Compound  Symmetry  Theory  Remark  Result
tetragonal ordered Mg<sub>0.5</sub>Cd<sub>0.5</sub>S  P-4m2  HSE06  -  calculated lowest direct bandgap 3.034 eV
orthorhombic intermetallic LaZn<sub>2</sub>GaAl  Imm2  MS2  doubtful: it includes the strain energy of another functional's geometry  formation energy -0.51 eV per atom